DFT results

According to ωB97X-D3(BJ), the reactant complex of the gas-phase protolysis MoF5 + HCOOH → Mo(HCOO)F4 + HF (doublet) has a ΔS(298 K, 1 bar) relative to separated reactants of -179.2 J/(mol K), a q_Hirshfeld (first reactant fragment) of -0.16 e and an excess of spin-up over spin-down electrons on the first reactant's atoms of 0.98.
At the ωB97X-D3(BJ) level, the product complex of the gas-phase ligand exchange Rh(hfac)(CO)2 + AlH(CH3)2 → RhH(CO)2 + Al(hfac)(CH3)2 (singlet; hfac: hexafluoroacetylacetonate) shows a ΔS(298 K, 1 bar) relative to separated reactants of -189.2 J/(mol K), a r(Rh–Al) for the extra bond linking the two reactants of 2.39 Å, a Mayer bond order for the additional inter-reactant Rh-Al bond of 0.53, a r(Rh–C) for the extra bond linking the two reactants of 2.13 Å, a Mayer bond order for the additional inter-reactant Rh-C bond of 0.68 and a q_Hirshfeld (first reactant fragment) of 0.00 e.
According to ωB97X-D3(BJ), the reactant-side complex (gas-phase insertion, RuF5 + SiCl2 → Ru(SiCl2F)F4) (2S + 1 = 4) has a ΔS(298 K, 1 bar) relative to separated reactants of -167.4 J/(mol K), a r(Ru–Cl) for the extra bond linking the two reactants of 2.32 Å, a Mayer bond order for the additional inter-reactant Ru-Cl bond of 0.82, a q_Hirshfeld (first reactant fragment) of -0.08 e and an excess of spin-up over spin-down electrons on the first reactant's atoms of 2.90.
According to ωB97X-D3(BJ), the reactant complex of the gas-phase ligand exchange ScCp2Cl + AlCl3 → ScCpCl2 + AlCpCl2 (spin singlet) has a ΔS(298 K, 1 bar) relative to separated reactants of -198.3 J/(mol K), a r(Cl–Al) for the extra bond linking the two reactants of 2.20 Å, a Mayer bond order for the additional inter-reactant Cl-Al bond of 0.78 and a q_Hirshfeld (first reactant fragment) of 0.18 e.
According to ωB97X-D3(BJ), an intermediate in the gas-phase exchange of ligands between TaF5 and In(CH3)3 to give Ta(CH3)F4 and In(CH3)2F (singlet spin state, old bonds retained alongside the new) has a ΔS(298 K, 1 bar) relative to separated reactants of -182.9 J/(mol K) and a q_Hirshfeld (first reactant fragment) of -0.24 e.
According to ωB97X-D3(BJ), the gas-phase adduct of Al(CH3)2(NH2) with NH3 preceding protonolysis to Al(CH3)(NH2)2 and CH4 (spin singlet) has a ΔS(298 K, 1 bar) relative to separated reactants of -130.9 J/(mol K) and a q_Hirshfeld (first reactant fragment) of -0.30 e.
At the ωB97X-D3(BJ) level, the product complex of the gas-phase ligand exchange Ir(hfac)(CO)2 + AlCl3 → IrCl(CO)2 + Al(hfac)Cl2 (singlet; hfac: hexafluoroacetylacetonate) shows a ΔS(298 K, 1 bar) relative to separated reactants of -168.0 J/(mol K), a r(Ir–Cl) for the extra bond linking the two reactants of 2.38 Å, a Mayer bond order for the additional inter-reactant Ir-Cl bond of 0.47 and a q_Hirshfeld (first reactant fragment) of 0.01 e.
According to ωB97X-D3(BJ), the gas-phase adduct of WOCl4 with CH3SH preceding protonolysis to WO(CH3S)Cl3 and HCl (spin singlet) has a ΔS(298 K, 1 bar) relative to separated reactants of -154.8 J/(mol K) and a q_Hirshfeld (first reactant fragment) of -0.19 e.
At the ωB97X-D3(BJ) level, the product complex of the gas-phase abstraction Ir(MeCp)(chd) + O → Ir(cyclo[CH2CHCHCHCHCH])(MeCp) + OH (triplet; chd: 1,3-cyclohexadiene) shows a ΔS(298 K, 1 bar) relative to separated reactants of -113.3 J/(mol K), a r(Ir–O) for the extra bond linking the two reactants of 1.95 Å, a Mayer bond order for the additional inter-reactant Ir-O bond of 0.93, a q_Hirshfeld (first reactant fragment) of 0.36 e and an excess of spin-up over spin-down electrons on the first reactant's atoms of 1.83.
According to ωB97X-D3(BJ), the encounter complex of GaF3 and CH3CH(CH3)OH in the gas-phase protolysis yielding Ga(CH3CH(CH3)O)F2 and HF (spin singlet) has a ΔS(298 K, 1 bar) relative to separated reactants of -161.1 J/(mol K) and a q_Hirshfeld (first reactant fragment) of -0.33 e.
According to ωB97X-D3(BJ), the gas-phase adduct of RuClF(CO)3 with HF preceding protonolysis to RuF2(CO)3 and HCl (spin singlet) has a ΔS(298 K, 1 bar) relative to separated reactants of -149.9 J/(mol K), a r(F–H) for the extra bond linking the two reactants of 1.18 Å, a Mayer bond order for the additional inter-reactant F-H bond of 0.45 and a q_Hirshfeld (first reactant fragment) of 0.09 e.
According to ωB97X-D3(BJ), the reactant complex of the gas-phase oxidative addition Rh(acac) + SiHCl3 → RhH(SiCl3)(acac) (triplet; acac: acetylacetonate) (remark: a ground state's spin is unsure) has a ΔS(298 K, 1 bar) relative to separated reactants of -168.6 J/(mol K).
At the ωB97X-D3(BJ) level, the entrance-channel complex of the gas-phase IrCl(CO)2 + CH3OH → IrH(CH3O)Cl(CO)2 oxidative addition (spin singlet) shows a ΔS(298 K, 1 bar) relative to separated reactants of -163.2 J/(mol K) and a q_Hirshfeld (first reactant fragment) of -0.22 e.
According to ωB97X-D3(BJ), the product complex of the gas-phase ligand exchange TaCl5 + Ga(CH3)3 → Ta(CH3)Cl4 + Ga(CH3)2Cl (singlet) has a ΔS(298 K, 1 bar) relative to separated reactants of -170.8 J/(mol K), a r(Cl–Ga) for the extra bond linking the two reactants of 2.37 Å, a Mayer bond order for the additional inter-reactant Cl-Ga bond of 0.49 and a q_Hirshfeld (first reactant fragment) of -0.02 e.
At the ωB97X-D3(BJ) level, the product complex of the gas-phase protolysis ScCp2Cl + HCl → ScCpCl2 + CpH (spin singlet) shows a ΔS(298 K, 1 bar) relative to separated reactants of -139.3 J/(mol K) and a q_Hirshfeld (first reactant fragment) of 0.22 e.
According to ωB97X-D3(BJ), the product complex of the gas-phase ligand exchange Ir(EtCp)(CO)2 + Al(CH3)3 → Ir(CH3)(CO)2 + Al(EtCp)(CH3)2 (singlet) has a ΔS(298 K, 1 bar) relative to separated reactants of -196.8 J/(mol K), a r(Ir–Al) for the extra bond linking the two reactants of 2.44 Å, a Mayer bond order for the additional inter-reactant Ir-Al bond of 0.65 and a q_Hirshfeld (first reactant fragment) of 0.15 e.